Simulation summary

compound & symmetry & system & method & E_vac − EF [eV] & measured \\
\hline
A15 Ta3Sb & - & (100) surface plane, top layer Ta2Sb, then Ta & DFT-r2SCAN & 4.07 & - \\
intermetallic ZrIn & No. 123 & (001) surface plane, top layer Zr, then In & DFT-r2SCAN & 4.26 & - \\
vanadium rhodium arsenide VRhAs & No. 62 & (210) surface plane, top layer As, then V & DFT-r2SCAN & 4.49 & - \\
palladium cadmium phosphide Pd5CdP & No. 123 & (100) surface plane, top layer Pd2Cd, then Pd3P & DFT-r2SCAN & 4.40 & - \\
Ba2AgAuP2 & P-6m2 & (10-11) surface, ending in Ag over P & r2SCAN+rVV10 & 3.76 & - \\
titanium molybdenum carbide TiMoC2 & No. 166 & (10-11) surface plane, top layer C, then Mo & DFT-r2SCAN & 5.50 & - \\
GdB6 & Pm-3m & (100) surface, ending in half a plane of Gd over B & DFT-r2SCAN & 4.30 & GdB6 (Pm-3m): work function = 2.78 eV (thermionic) \\
intermetallic Sc3HfCo4 & No. 47 & (011) surface plane, top layer Sc (out of ScCo), then ScCo and HfCo & DFT-r2SCAN & 3.44 & - \\
rhodium selenide Rh3Se8 & No. 148 & (02-21) surface plane, top layer 3 Se, then Se & DFT-r2SCAN & 5.70 & - \\
intermetallic ScPtZn2 & No. 59 & (010) surface plane, top layer ScPt, then Zn & DFT-r2SCAN & 3.22 & - \\
full-Heusler Co2ZrSn & - & (100) surface plane, top layer half a layer of Co, then ZrSn & DFT-r2SCAN & 3.89 & - \\
Ag6CrSiO8 & No. 141 & (001) surface plane, top layer 4 Ag, then 4 O & DFT-r2SCAN & 4.34 & - \\
titanium oxide Ti6O & No. 162 & (10-10) surface plane, top layer 2 Ti, then Ti2O & DFT-r2SCAN & 3.23 & - \\
D019 Mn3Ga & - & (10-10) surface plane, top layer MnGa, then 2 Mn & DFT-r2SCAN & 4.34 & - \\
Pt5AgSi & P4/mmm & (101) surface, ending in half a plane of Pt over Pt and Pt & DFT-r2SCAN & 5.12 & - \\
BaAgInGe2 & I-4m2 & (101) surface, ending in Ag over Ge & DFT-r2SCAN & 4.53 & - \\